Calculations on NaZn$_{2}$InTe$_{4}$ (I$\bar{4}$2m) with DFT-HSE06 yield a calculated E$_{g}$ of 1.92 eV. With DFT-r2SCAN, we obtain for La2Rh3IrGa4 (P-4m2) a volume-normalised absorption cross-section of a small spherical particle in water over 400–700 nm of 16 μm²/μm³ and a volume-normalised absorption cross-section of a small spherical particle in water over 700–1350 nm of 5.1 μm²/μm³. Calculations on CuMgPu$_{2}$O$_{8}$ (Cmmm) with DFT-r2SCAN yield an electron effective mass of 1.60 mₑ. With r2SCAN shifted to the HSE06 gap, we obtain for ZnS (zinc sulfide) (P3m1) a direct-transition absorption onset at α = 1 × 10⁴ cm⁻¹ of 3.42 eV, a calculated absorption onset relative to the band gap of 0.03 eV, a direct-transition absorption onset at α = 10 × 10⁴ cm⁻¹ of 4.60 eV, a direct optical absorption coefficient α at λ = 589 nm of 0.00 per μm and a theoretical maximum power conversion efficiency of a 0.5 μm thick solar cell from direct absorption of 1.6 %. With DFT-r2SCAN, we obtain for Sc$_{2}$MgZn$_{5}$ (Amm2) an average atomic basin volume of scandium from Bader analysis of 12.2 Å3, an average atomic basin volume of magnesium from Bader analysis of 6.4 Å3 and an average atomic basin volume of zinc from Bader analysis of 20.9 Å3. With DFT-r2SCAN, we obtain for RhPt (R$\bar{3}$m) an absorptive part ε$_{2}$ of the interband dielectric function averaged from 800 to 2500 nm of 66. With r2SCAN+rVV10, we obtain for La$_{2}$InBi (Cmcm) a resistivity × MFP, worst axis of 251 ×10⁻¹⁶ Ω m². With DFT-r2SCAN, we obtain for Rh$_{2}$Ga (P6$_{3}$/mmc) a spectral extent of optical hyperbolicity of 0.00 eV and an absorptive part ε$_{2}$ of the interband dielectric function averaged from 800 to 2500 nm of 40. Calculations on Na$_{2}$(H$_{2}$SeO$_{3}$)(SeO$_{4}$)·H$_{2}$O (Cmc2$_{1}$) with DFT-r2SCAN yield a dE_g/dP of 2.7 meV/GPa, a calculated slope of E$_{g}$ versus the natural logarithm of volume of -0.08 eV, a calculated slope of the minimum direct gap vs. ln(V/V$_{0}$) of -0.05 eV and an incompressibility K of 30.7 GPa. Calculations on Tl$_{2}$CdUBr$_{8}$ (P2/m) with r2SCAN+U yield a m* of holes at 6° from the c-axis of 1.8 mₑ, a hole effective mass along the b axis of 4.9 mₑ and a m$_{h}$ at 6° to the (100) plane normal of 5.2 mₑ. With DFT-r2SCAN, we obtain for Ba3La3Ti4NbO18 (R3m) an electric field gradient (EFG) V$_{zz}$ at niobium nuclei of 1.05 ×10²¹ V/m², a Nb quadrupolar asymmetry parameter η$_{Q}$ of 0.00, a magnitude of the Nb quadrupole coupling constant of 8.09 MHz and a highest Nb NQR frequency of 1.35 MHz. Calculations on Hf2Pt2GaSb (I-42d) with DFT-r2SCAN yield an energy separation between the two highest valence bands of 0.00 eV. Calculations on Pd$_{8}$Cu$_{2}$Sn (C2/m) with DFT-r2SCAN yield a minimum palladium–copper bond distance d$_{min}$ of 2.62 Å and a minimum palladium–tin bond distance d$_{min}$ of 2.72 Å. Calculations on NbNi$_{2}$B$_{2}$ (Cmc2$_{1}$) with DFT-r2SCAN yield an E$_{f}$ of -0.54 eV/atom. Calculations on LaPd$_{2}$Ge (Pnma) with DFT-r2SCAN yield a number of electrons in occupied 5d states per La atom of 2.0, an occupied La 5d band centre relative to E$_{F}$ of -2.81 eV, a number of electrons in occupied 4f states per La atom of 0.2, an occupied La 4f band centre relative to E$_{F}$ of -2.39 eV, a number of electrons in occupied 4d states per Pd atom of 9.2 and an occupied Pd 4d band centre relative to E$_{F}$ of -3.43 eV. Calculations on Ir$_{2}$ZnSi (P4/mmm) with DFT-r2SCAN yield a volume-normalised absorption cross-section of a small spherical particle in water over 400–700 nm of 16 μm²/μm³ and a volume-normalised absorption cross-section of a small spherical particle in water over 700–1350 nm of 7.9 μm²/μm³.